Computed values

Task: estimate the r²SCAN result for PtGe2 (Pnnm) (-2% biaxial strain in the (001) plane).
Answer: electronic density of states near the Fermi level (within about 0.2 eV) 0.421 states/eV per atom, strain energy 8.351 meV per atom and average of the two in-plane principal stresses (tension taken as positive) -3.407 GPa

Task: estimate the LDA result for Cu3Au-type SnPt3.
Answer: electronic density of states near the Fermi level (within about 0.2 eV) 0.303 states/eV per atom and average v_F 3.184 10⁵ m/s

Task: estimate the HSE result for hexagonal Mo3Ti3Ge2Si (P-62m, No. 189).
Answer: electronic density of states near the Fermi level (within about 0.2 eV) 0.517 states/eV per atom

Task: estimate the LDA (VWN) result for rhombohedral Al5W (R32, No. 155) (+3.6% uniaxial strain along [1-100]).
Answer: electronic density of states near the Fermi level (within about 0.2 eV) 0.254 states/eV per atom